Calculated properties

formula & system & functional & remark & result \\
\hline
a-InGaZnO (In:Ga:Zn = 1:2:1) & Ga atom (neighbours O at 1.85, 1.92 and 1.92 Å; H at 1.53 Å; nearest metal Ga at 2.94 Å; 1.53 Å from the defect) at interstitial H (charge -1; as H on metal; nearest metals Ga at 1.5 Å, Zn at 2.3 Å, Ga at 3.1 Å, Ga at 3.2 Å and Ga at 3.2 Å) & r2SCAN ΔSCF & not checked against measurements; a learned potential made the glass; usually not the lowest form at this charge; without the cell's charged background, about 0.2 eV higher per unit of positive charge & Ga 2p XPS binding energy shift vs. the mean over Ga atoms in the defect-free film 0.30 eV \\
amorphous GaZnO_x (Ga/Zn = 1/1) & Zn atom (bonded to 4 O; 3.75 Å from the defect) at interstitial H (charge +1; as a hydroxyl; nearest metals Ga at 2.3 Å, Ga at 2.3 Å, Zn at 2.4 Å, Ga at 2.7 Å and Zn at 3.0 Å) & HSE06 on r2SCAN geometries & such values missed their lab check; a learned potential made the glass; includes a lasting rearrangement of the glass & ⁶⁷Zn quadrupole coupling C_Q (eQV_zz/h) 20.5 MHz \\